We ran r2SCAN+U, an upper bound on indium molybdenum oxide (InMoO$_3$) (R3c) and found that its polar well depth is 104.7 meV atom⁻¹ and its polarisation switching energy barrier E$_b$ is 104.7 meV atom⁻¹.

When the (110) surface plane of nickel vanadium oxide (NiV$_2$O$_6$) (C2/c) is calculated with r2SCAN+U, the ionization energy is 8.63 eV.

When ZnGeN$_2$ (P-4m2) is calculated with HSEsol, the enthalpy of formation is -0.31 eV per atom.

We ran r2SCAN's bands fitted to HSE06's (with spin-orbit coupling) on InSbSi$_2$Te$_6$ (R3) (temperature: 600, bands: hse06, doping: 19) and found that its HSE06+SOC band gap of the bands used (negative for band overlap) is 0.90 eV.

We ran HSE06 on cadmium indium tantalum nitride (Cd$_2$InTaN$_4$) (I-4) and found that its calculated minimum direct energy gap is 2.81 eV, its calculated E$_g$^SOC is 1.95 eV, its D$_{calc}$ is 7.82 g/cm^3 and its energy above the convex hull of competing phases is 185 meV atom⁻¹.

When Tl$_2$In intermetallic (I4/mmm) is calculated with optB86b-vdW, the net spin moment is 0.00 μB/atom.

When GeSi$_8$C$_9$ (Imm2) is calculated with r2SCAN, the D$_{calc}$ is 3.56 g/cm^3, the energy above the convex hull of competing phases is 44 meV atom⁻¹ and the cohesion energy is 6.32 eV per atom.

We ran r2SCAN's bands fitted to HSE06's (with spin-orbit coupling) on Sr$_2$Sn intermetallic (Pnma) (temperature: 600, bands: hse06, carriers: electrons, doping: 19) and found that its electronic band gap used (HSE06 hybrid functional, spin-orbit effects included) is 0.49 eV.

When LaSc2AlTe6 (Cmc21) is calculated with HSE06, the net spin moment is 0.00 μB/atom.

We ran r2SCAN on lithium magnesium arsenide (LiMgAs) (I-4m2) and found that its calculated minimum direct energy gap is 1.96 eV.

We ran Meep, on r2SCAN on Al2BiSb2 (P3m1) (gap: HSE06, wavelength: 365, period: 100, width: 30, height: 150) and found that its WGP extinction ratio at 365 nm is 57.9 dB and its wire-grid transmittance T at λ = 365 nm is 57 %.

When cobalt telluride (CoTe$_3$) (Pnnm) is calculated with r2SCAN+rVV10, the average volume per atom is 24.1 Å³ per atom.

We ran phonons alone in r2SCAN, at 300 K on TiCu3Si (P4/nmm) (spin-orbit: if heavy) and found that its phonon-limited electrical resistivity at 300 K (r2SCAN, including any spin-orbit correction) is 10.40 micro-ohm cm and its r2SCAN electron mean free path at 300 K, including any spin-orbit correction is 13.0 nm.

We ran r2SCAN+rVV10 on CsBa$_3$ intermetallic (Fm-3m) and found that its calculated energy band gap is 0.00 eV.

We ran r2SCANh on AlGaCdSiAs$_4$ (P222$_1$) and found that its average volume per atom is 23.3 Å³ per atom.

When CsSbS$_2$O$_8$ (P-3) is calculated with rev-vdW-DF2, the D$_{calc}$ is 3.68 g/cm^3 and the energy above the convex hull of competing phases is 33 meV atom⁻¹.

We ran isotropic Eliashberg theory in r2SCAN on Zr2Nb2In (I4/mmm) and found that its isotropic Eliashberg T$_c$ is 4.9 K.

We ran PBEsol, with HSE06's band energies on ZnSrOTe (P6$_3$mc) (carriers: holes) and found that its mobility of holes along the most favourable axis, computed using full matrix elements is 110 cm² V⁻¹ s⁻¹, its μ$_p$ in the basal plane of a uniaxial (tetragonal, trigonal or hexagonal) crystal is 110 cm² V⁻¹ s⁻¹, its μ$_p$ ∥ c (uniaxial crystal) is 12 cm² V⁻¹ s⁻¹, its hole weighted mobility μ$_w$ (mobility × DOS mass^(3/2)) is 25 cm² V⁻¹ s⁻¹, its τ$_m$ (holes) is 14 fs and its abs(S) at n$_h$ = 10¹⁸ cm⁻³ (same model) is 370 μV K⁻¹.

We ran r2SCAN on skutterudite-type NiSb$_3$ and found that its B$_0$ is 80 GPa.

We ran r2SCAN's bands fitted to HSE06's (with spin-orbit coupling) on sulvanite TaCu$_3$Te$_4$ (temperature: 600, bands: hse06, carriers: holes, doping: 19) and found that its electronic band gap used (HSE06 hybrid functional, spin-orbit effects included) is 1.72 eV.

When AlNOF$_4$ (Pc) is calculated with HSE06, the calculated energy band gap is 4.49 eV.

We ran r2SCAN on Ba3Al2ThO8 (P21) and found that its average volume per atom is 15.5 Å³ per atom.

When LiTiAl6 (Fm-3m) is calculated with r2SCAN, the net spin moment is 0.00 μB/atom.

We ran r2SCAN on the (01-11) surface plane of Sc$_3$ZrTc$_8$ intermetallic (P3m1) and found that its surface energy γ is 2.49 J/m2.